At the r2SCAN molecular dynamics level, the recoil ejection of O from the surface of rearranged form of fluorinated wurtzite ZnO(10-10), with F (25° off-normal (outward) kick at a random open azimuth to the O with 3 O-Zn bonds to the surface, height 1.73 Å below the highest atom, 7.681 eV, one trajectory, 1.34 nm² cell, 0 K) shows a force pulling the O back (at 6.72 fs) of 3.32 eV/Å, a force pulling the O back (at 13.41 fs) of 4.72 eV/Å, a force pulling the O back (at 22.23 fs) of 3.02 eV/Å, a force pulling the O back (at 35.85 fs) of 1.19 eV/Å, a force pulling the O back (at 55.68 fs) of 0.38 eV/Å and a force pulling the O back (at 81.44 fs) of 0.12 eV/Å.

According to transition-state theory on rev-vdW-DF2//r2SCAN+rVV10, the reaction O-WF5* + AlEt3 → O-WEtF4* + AlEt2F (ligand swap with a co-reactant; following O-H* + WF6 → O-WF5* + HF; the grafted W is bonded to one O of the surface) on α-cristobalite SiO2(101) with 4.9 single silanols per nm² (1.63 nm² cell) (remark: not checked against measurements; the products lie above the transition state) has a log10 of the rate constant of crossing the barrier in s⁻¹ (from the adsorbed state, 100 °C) of 5.1, a log10 of the rate constant of crossing the barrier in s⁻¹ (from the adsorbed state, 200 °C) of 6.5, a log10 of the rate constant of crossing the barrier in s⁻¹ (from the adsorbed state, 300 °C) of 7.4 and a log10 of the rate constant of crossing the barrier in s⁻¹ (from the adsorbed state, 400 °C) of 8.1.